Calculated properties

| formula | symmetry | case | theory | calculated band gap [eV] | measured |
|---|---|---|---|---|---|
| IrS2 | P63/mmc | - | HSE03 | 0.00 | IrS2 (Pnma): optical gap = 0.9 eV (298 K) |
| defect chalcopyrite CdIn2Te4 | I-4 | on the lattice of CdGa2Te4 | LDA | 0.68 | unstrained CdIn2Te4 (I-4): band gap = 1.15 eV (293 K, indirect, unpolarized, optical absorption) |
| CsLi3S2 | P-3m1, #164 | - | PW91 | 2.69 | - |
| aluminium phosphate | I-4, #82 | - | GW (G0W0@PBE) | 8.85 | AlPO4 (phase not stated): optical gap = 8.1 eV |